Al$_{3}$BP$_{4}$ (space group Cm, monoclinic) was studied in DFT (PBEsol), where its compression modulus equals 97 GPa.
Within HSE06 hybrid DFT, Zr replacing Hf ($\mathrm{Zr_{Hf}}$) in Al$_{3}$NiHf$_{2}$ (space group P6$_{3}$/mmc, hexagonal) (substitution level 1/12) is found to have a density of states within about 0.4 eV of the Fermi energy of 0.610 states/eV per atom.